Q: What does PBE0-D3(BJ) give for the gas-phase reaction Ga(SiMe3)Cl2 → GaCl2 + SiMe3?
A: The Ga-Si distance to the leaving ligand in the reactant is 2.400 Å, the total Wiberg-Mayer bond order to the leaving ligand is 0.86, the relaxed force constant of the bond that breaks is 135 N/m, the Bader charge on the leaving ligand in the reactant is 0.28 e and the electronic dissociation energy to unrelaxed fragments is 304 kJ/mol.